Simulation summary

crystal; symmetry; theory; V/N [Å³/atom]
CuRu2OI6; C2/m; r2SCAN+rVV10; 28.4
cubic H3NiTa2; Fd-3m; DFT (r2SCAN); 9.1